We ran r²SCAN on La3AcH8 [Pm-3m, #221] and found that its La 5d partial density of states at the Fermi level per eV per La atom is 0.75, its La 4f partial density of states at the Fermi level per eV per La atom is 0.077, its Ac 6d partial density of states at the Fermi level per eV per Ac atom is 0.66, its Ac 5f partial density of states at the Fermi level per eV per Ac atom is 0.11 and its H 1s partial density of states at the Fermi level per eV per H atom is 0.006. When BaLa5Zn4 [P4/mmm, #123] is calculated with r²SCAN, the Ba 5d partial density of states at the Fermi level per eV per Ba atom is 0.82, the La 5d partial density of states at the Fermi level per eV per La atom is 1.27, the La 4f partial density of states at the Fermi level per eV per La atom is 0.12 and the Zn 3d partial density of states at the Fermi level per eV per Zn atom is 0.016. When Sc5Cu2Sb [I4/mcm, #140] is calculated with r²SCAN, the Sc 3d partial density of states at the Fermi level per eV per Sc atom is 1.22, the Cu 3d partial density of states at the Fermi level per eV per Cu atom is 0.10, the Sb 5s partial density of states at the Fermi level per eV per Sb atom is 0.008 and the Sb 5p partial density of states at the Fermi level per eV per Sb atom is 0.13. When Pd6Ag5Ga [Immm, #71] is calculated with r²SCAN, the Pd 4d partial density of states at the Fermi level per eV per Pd atom is 0.18, the Ag 4d partial density of states at the Fermi level per eV per Ag atom is 0.051, the Ga 4s partial density of states at the Fermi level per eV per Ga atom is 0.074 and the Ga 4p partial density of states at the Fermi level per eV per Ga atom is 0.30. We ran r²SCAN on La2ZnGa [Fm-3m] and found that its La 5d partial density of states at the Fermi level per eV per La atom is 1.40, its La 4f partial density of states at the Fermi level per eV per La atom is 0.12, its Zn 3d partial density of states at the Fermi level per eV per Zn atom is 0.015, its Ga 4s partial density of states at the Fermi level per eV per Ga atom is 0.035 and its Ga 4p partial density of states at the Fermi level per eV per Ga atom is 0.40. When Ta2RhAl3 [P6_3/mmc, #194] is calculated with r²SCAN, the Ta 5d partial density of states at the Fermi level per eV per Ta atom is 0.98, the Rh 4d partial density of states at the Fermi level per eV per Rh atom is 0.70 and the Al 3p partial density of states at the Fermi level per eV per Al atom is 0.16. We ran r²SCAN on Gd3CuAl3Ge2 [P-62m, #189] and found that its Gd 5d partial density of states at the Fermi level per eV per Gd atom is 0.57, its Gd 4f partial density of states at the Fermi level per eV per Gd atom is 0.037, its Cu 3d partial density of states at the Fermi level per eV per Cu atom is 0.16, its Al 3p partial density of states at the Fermi level per eV per Al atom is 0.22, its Ge 4s partial density of states at the Fermi level per eV per Ge atom is 0.021 and its Ge 4p partial density of states at the Fermi level per eV per Ge atom is 0.26. We ran r²SCAN on MgTaSn [P4/nmm, #129] and found that its Ta 5d partial density of states at the Fermi level per eV per Ta atom is 0.61, its Sn 5s partial density of states at the Fermi level per eV per Sn atom is 0.032 and its Sn 5p partial density of states at the Fermi level per eV per Sn atom is 0.37. We ran r²SCAN on TaNb2Sb [P42/mmc] and found that its Ta 5d partial density of states at the Fermi level per eV per Ta atom is 0.40, its Nb 4d partial density of states at the Fermi level per eV per Nb atom is 0.40, its Sb 5s partial density of states at the Fermi level per eV per Sb atom is 0.005 and its Sb 5p partial density of states at the Fermi level per eV per Sb atom is 0.024. When Ta2RhPt [I4/mmm, #139] is calculated with r²SCAN, the Ta 5d partial density of states at the Fermi level per eV per Ta atom is 0.83, the Rh 4d partial density of states at the Fermi level per eV per Rh atom is 0.33 and the Pt 5d partial density of states at the Fermi level per eV per Pt atom is 0.18. We ran r²SCAN on Ag8Si [I4/mmm, #139] and found that its Ag 4d partial density of states at the Fermi level per eV per Ag atom is 0.045 and its Si 3p partial density of states at the Fermi level per eV per Si atom is 0.68. We ran r2SCAN+rVV10 on Ba2MnInTe5 [Cmc2_1, #36] and found that its Ba 5d partial density of states at the Fermi level per eV per Ba atom is 0.056, its Mn 3d partial density of states at the Fermi level per eV per Mn atom is 0.21, its In 5s partial density of states at the Fermi level per eV per In atom is 0.002, its In 5p partial density of states at the Fermi level per eV per In atom is 0.021, its Te 5s partial density of states at the Fermi level per eV per Te atom is 0.006 and its Te 5p partial density of states at the Fermi level per eV per Te atom is 0.37. When TaNi6Al [P4/mmm, #123] is calculated with r²SCAN, the Ta 5d partial density of states at the Fermi level per eV per Ta atom is 0.088, the Ni 3d partial density of states at the Fermi level per eV per Ni atom is 0.099 and the Al 3p partial density of states at the Fermi level per eV per Al atom is 0.19. When TiCuGa [P63/mmc] is calculated with r²SCAN, the Ti 3d partial density of states at the Fermi level per eV per Ti atom is 1.25, the Cu 3d partial density of states at the Fermi level per eV per Cu atom is 0.18, the Ga 4s partial density of states at the Fermi level per eV per Ga atom is 0.012 and the Ga 4p partial density of states at the Fermi level per eV per Ga atom is 0.26. We ran r²SCAN on Ba2CuZn7 [P-4m2, #115] and found that its Ba 5d partial density of states at the Fermi level per eV per Ba atom is 0.99, its Cu 3d partial density of states at the Fermi level per eV per Cu atom is 0.075 and its Zn 3d partial density of states at the Fermi level per eV per Zn atom is 0.006. When Zr2Co5ZnB2 [P4/mbm, #127] is calculated with r²SCAN, the Zr 4d partial density of states at the Fermi level per eV per Zr atom is 0.20, the Co 3d partial density of states at the Fermi level per eV per Co atom is 0.30, the Zn 3d partial density of states at the Fermi level per eV per Zn atom is 0.014 and the B 2p partial density of states at the Fermi level per eV per B atom is 0.088. We ran r²SCAN on LaIr [P6_3/mmc, #194] and found that its La 5d partial density of states at the Fermi level per eV per La atom is 0.40, its La 4f partial density of states at the Fermi level per eV per La atom is 0.030 and its Ir 5d partial density of states at the Fermi level per eV per Ir atom is 0.078. We ran r2SCAN+rVV10 on Y6ZnSb2 [P-62m, #189] and found that its Y 4d partial density of states at the Fermi level per eV per Y atom is 0.50, its Zn 3d partial density of states at the Fermi level per eV per Zn atom is 0.011, its Sb 5s partial density of states at the Fermi level per eV per Sb atom is 0.004 and its Sb 5p partial density of states at the Fermi level per eV per Sb atom is 0.062. When Th2Zn17 [R-3m, #166] is calculated with r²SCAN, the Th 6d partial density of states at the Fermi level per eV per Th atom is 0.51, the Th 5f partial density of states at the Fermi level per eV per Th atom is 0.30 and the Zn 3d partial density of states at the Fermi level per eV per Zn atom is 0.005. We ran r²SCAN on HfZrTiNi3PdAs4 [Pm] and found that its As 4p partial density of states at the Fermi level per eV per As atom is 0.062. When Ag4Zn3Al [I4/mmm, #139] is calculated with r²SCAN, the Ag 4d partial density of states at the Fermi level per eV per Ag atom is 0.039, the Zn 3d partial density of states at the Fermi level per eV per Zn atom is 0.005 and the Al 3p partial density of states at the Fermi level per eV per Al atom is 0.44. When MnNiPtAl [F-43m, #216] is calculated with r²SCAN, the Mn 3d partial density of states at the Fermi level per eV per Mn atom is 0.26, the Ni 3d partial density of states at the Fermi level per eV per Ni atom is 1.12, the Pt 5d partial density of states at the Fermi level per eV per Pt atom is 0.37 and the Al 3p partial density of states at the Fermi level per eV per Al atom is 0.37. When ZnGa5Al [P4/mmm, #123] is calculated with r²SCAN, the Zn 3d partial density of states at the Fermi level per eV per Zn atom is 0.012, the Ga 4s partial density of states at the Fermi level per eV per Ga atom is 0.11, the Ga 4p partial density of states at the Fermi level per eV per Ga atom is 0.27 and the Al 3p partial density of states at the Fermi level per eV per Al atom is 0.19. When RhAuGa4 [Imma, #74] is calculated with r²SCAN, the Rh 4d partial density of states at the Fermi level per eV per Rh atom is 0.41, the Au 5d partial density of states at the Fermi level per eV per Au atom is 0.075, the Ga 4s partial density of states at the Fermi level per eV per Ga atom is 0.058 and the Ga 4p partial density of states at the Fermi level per eV per Ga atom is 0.31. When Ti4CrGa3 [I4/mmm, #139] is calculated with r²SCAN, the Ti 3d partial density of states at the Fermi level per eV per Ti atom is 1.02, the Cr 3d partial density of states at the Fermi level per eV per Cr atom is 0.38, the Ga 4s partial density of states at the Fermi level per eV per Ga atom is 0.005 and the Ga 4p partial density of states at the Fermi level per eV per Ga atom is 0.082. When fluorite-type copper dialuminide is calculated with r²SCAN, the Cu 3d partial density of states at the Fermi level per eV per Cu atom is 0.049 and the Al 3p partial density of states at the Fermi level per eV per Al atom is 0.30. When NaNiUSe3 [Cmcm, #63] is calculated with r²SCAN, the Ni 3d partial density of states at the Fermi level per eV per Ni atom is 0.64, the U 6d partial density of states at the Fermi level per eV per U atom is 0.12, the U 5f partial density of states at the Fermi level per eV per U atom is 1.10 and the Se 4p partial density of states at the Fermi level per eV per Se atom is 0.085. When BaPt2GaGe [P4/nmm, #129] is calculated with r²SCAN, the Ba 5d partial density of states at the Fermi level per eV per Ba atom is 0.58, the Pt 5d partial density of states at the Fermi level per eV per Pt atom is 0.36, the Ga 4s partial density of states at the Fermi level per eV per Ga atom is 0.053, the Ga 4p partial density of states at the Fermi level per eV per Ga atom is 0.83, the Ge 4s partial density of states at the Fermi level per eV per Ge atom is 0.065 and the Ge 4p partial density of states at the Fermi level per eV per Ge atom is 0.56. We ran r²SCAN on Y2GaSn [P2_1/m, #11] and found that its Y 4d partial density of states at the Fermi level per eV per Y atom is 0.98, its Ga 4s partial density of states at the Fermi level per eV per Ga atom is 0.010, its Ga 4p partial density of states at the Fermi level per eV per Ga atom is 0.29, its Sn 5s partial density of states at the Fermi level per eV per Sn atom is 0.008 and its Sn 5p partial density of states at the Fermi level per eV per Sn atom is 0.21. When Y6C3OS2 [C2/m, #12] is calculated with r²SCAN, the Y 4d partial density of states at the Fermi level per eV per Y atom is 0.011, the C 2p partial density of states at the Fermi level per eV per C atom is 0.028, the O 2p partial density of states at the Fermi level per eV per O atom is 0.007 and the S 3p partial density of states at the Fermi level per eV per S atom is 0.004. We ran r2SCAN+rVV10 on Ba2BiSb [Amm2, #38] and found that its Ba 5d partial density of states at the Fermi level per eV per Ba atom is 0.13, its Bi 6s partial density of states at the Fermi level per eV per Bi atom is 0.031, its Bi 6p partial density of states at the Fermi level per eV per Bi atom is 0.45, its Sb 5s partial density of states at the Fermi level per eV per Sb atom is 0.013 and its Sb 5p partial density of states at the Fermi level per eV per Sb atom is 0.21. We ran r²SCAN on La2AlSi2 [P4/mbm, #127] and found that its La 5d partial density of states at the Fermi level per eV per La atom is 0.54, its La 4f partial density of states at the Fermi level per eV per La atom is 0.095, its Al 3p partial density of states at the Fermi level per eV per Al atom is 0.14 and its Si 3p partial density of states at the Fermi level per eV per Si atom is 0.20.